Calculated properties

At the r2SCAN-D4/SMD//B3LYP-D4 level, the aqueous cleavage of the Si-N bond of Si(OH)3-NHSi(NH2)3 (a cluster model of silicon nitride) by H3PO4 (3 further explicit waters, etchant at 1 mol/L, associative path) (remark: this method missed its lab check; in ωB97M-V/SMD it lies below a neighboring minimum, so is no barrier from that side) shows a free energy of the second transition state (Si–N bond breaking) relative to the isolated reactants at 25 °C of -13.7 kJ/mol. At the optB86b-vdW level, an antiparallel stack of one upper MgBr2 layer and one lower GaSe layer with the AbbA BaC stacking pattern (sites lettered from the bottom, anions in capitals, strained to a common lattice) (remark: not checked against measurements; sensitive to the choice of valence shells) shows an interlayer separation measured between the facing planes of atoms of 3.297 Å. According to DFT-r2SCAN, an N atom (bonded to 5 Ti at 2.07 to 2.20 Å; 3.1 Å from the defect's centre; in the electrode's outer plane) at N on O's site (1.9 Å into the amorphous Al2O3 from the electrode's outer plane) in a stack of amorphous Al2O3 film with TiN(001) top and bottom electrodes and 5.2 × 10¹⁴ cm⁻² of extra oxygen (remark: one small model of the interface; the stack has a lower, rebuilt form) has a net atomic charge of N from Bader analysis of the ground state of -1.70 e. According to DFT-r2SCAN, a (2 1 1)-oriented LiF surface (space group Fm-3m, cubic) (15.5 Å slab, relaxed in the 1×1 cell, cut between atomic planes 0.81 Å apart, with Li and F outermost on both sides, for the outermost Li atom) (remark: the clean faces are a reconstruction, which may need heat to form) has a z − z_bulk (z along the outward surface normal) of 0.42 Å, a lateral displacement relative to the bulk-terminated position of 2.91 Å, a q_Bader of 0.90 e and a closest Li-F contact of 1.734 Å.